Calculated properties

Q: What does ωB97M-V//PBE0-D3(BJ) give for the gas-phase reaction AlH2(NEt2) → AlH(NEt2) + H (remark: not checked against measurements)?
A: The bond dissociation enthalpy at 298 K is 367.6 kJ/mol, the Gibbs energy of reaction at 298 K and 1 bar is 331 kJ/mol, the Gibbs energy of reaction at 500 K and 1 bar is 306 kJ/mol and the Gibbs energy of reaction at 700 K and 1 bar is 280 kJ/mol.

Q: What does PBE0-D3(BJ) give for the gas-phase reaction PI3 → PI2 + I?
A: The bond dissociation enthalpy at 298 K is 180.6 kJ/mol and the reaction entropy at 298 K and 1 bar is 138 J/(mol K).

Task: estimate the r²SCAN-D4//PBE0-D3(BJ) result for the gas-phase reaction WF5Cl → WF4Cl + F.
Answer: bond dissociation enthalpy at 298 K 486.6 kJ/mol

Task: estimate the PBE0-D3(BJ) result for the gas-phase reaction BMe2(SMe) → BMe2 + SMe (remark: not checked against measurements).
Answer: bond dissociation enthalpy at 298 K 434.8 kJ/mol and reaction entropy at 298 K and 1 bar 175 J/(mol K)

Q: What does ωB97M(2)//PBE0-D3(BJ) give for the gas-phase reaction AsH2(NHMe) → AsH2 + NHMe (remark: not checked against measurements)?
A: The bond dissociation enthalpy at 298 K is 256.2 kJ/mol.

Task: estimate the CCSD(T)//PBE0-D3(BJ) result for the gas-phase reaction Mg(acac)2(PMe3) → Mg(acac)2 + PMe3 (acac: acetylacetonato) (remark: not checked against measurements).
Answer: bond dissociation enthalpy at 298 K 36.4 kJ/mol

Task: estimate the PBE0-D3(BJ) result for the gas-phase reaction AlH2(OMe) → AlH(OMe) + H (remark: not checked against measurements).
Answer: bond dissociation enthalpy at 298 K 332.5 kJ/mol and reaction entropy at 298 K and 1 bar 117 J/(mol K)

Q: What does r²SCAN-D4//PBE0-D3(BJ) give for the gas-phase reaction AsMe2F → AsMe2 + F?
A: The bond dissociation enthalpy at 298 K is 449.3 kJ/mol.

Q: What does r²SCAN-D4//PBE0-D3(BJ) give for the gas-phase reaction Mg(allyl)2 → Mg(allyl) + allyl (remark: not checked against measurements)?
A: The bond dissociation enthalpy at 298 K is 198.3 kJ/mol.

Q: What does ωB97M(2)//PBE0-D3(BJ) give for the gas-phase reaction SiF4(py) → SiF4 + pyridine (py: pyridine) (remark: not checked against measurements)?
A: The bond dissociation enthalpy at 298 K is 37.0 kJ/mol.

Q: What does ωB97M-V//PBE0-D3(BJ) give for the gas-phase reaction CoCp(CO)(NCMe) → CoCp(CO) + MeCN (NCMe: acetonitrile) (remark: this method missed its lab check; unsure, as CCSD(T) disagrees; a ground state's spin is unsure)?
A: The bond dissociation enthalpy at 298 K is 34.8 kJ/mol, the Gibbs energy of reaction at 298 K and 1 bar is -11 kJ/mol, the Gibbs energy of reaction at 500 K and 1 bar is -44 kJ/mol and the Gibbs energy of reaction at 700 K and 1 bar is -76 kJ/mol.

Q: What does CCSD(T)//PBE0-D3(BJ) give for the gas-phase reaction GeCl2(py) → GeCl2 + pyridine (py: pyridine) (remark: not checked against measurements)?
A: The bond dissociation enthalpy at 298 K is 95.0 kJ/mol.

Q: What does PBE0-D3(BJ) give for the gas-phase reaction TaFCl4 → TaFCl3 + Cl?
A: The bond dissociation enthalpy at 298 K is 370.9 kJ/mol and the reaction entropy at 298 K and 1 bar is 154 J/(mol K).

Q: What does CCSD(T)//PBE0-D3(BJ) give for the gas-phase reaction GaCl2(OiPr) → GaCl2 + OiPr (remark: not checked against measurements)?
A: The bond dissociation enthalpy at 298 K is 380.6 kJ/mol.

Task: estimate the ωB97M-V//PBE0-D3(BJ) result for the gas-phase reaction AlCl2(OMe) → AlCl(OMe) + Cl (remark: not checked against measurements).
Answer: bond dissociation enthalpy at 298 K 497.4 kJ/mol, Gibbs energy of reaction at 298 K and 1 bar 457 kJ/mol, Gibbs energy of reaction at 500 K and 1 bar 430 kJ/mol and Gibbs energy of reaction at 700 K and 1 bar 402 kJ/mol

Task: estimate the CCSD(T)//PBE0-D3(BJ) result for the gas-phase reaction Ru(CO)4(PMe3) → Ru(CO)3(PMe3) + CO.
Answer: bond dissociation enthalpy at 298 K 138.0 kJ/mol